We ran r²SCAN on the point defect V_Pd⁰ (site 3 of 3) in Ba₂ScPd₄Sn₃ intermetallic (P4̄m2) (30-atom cell) and found that its density of states within about 0.4 eV of the Fermi level is 0.615 states/eV per atom.
When the (101) surface of PtCuGa₄ intermetallic (P4/mmm) (6.7 Å film) is calculated with r²SCAN, the mean distance to the nearest neighbour is 2.484 Å, the distance between the film's outermost nuclei is 5.029 Å and the shortest distance between two atoms is 2.463 Å.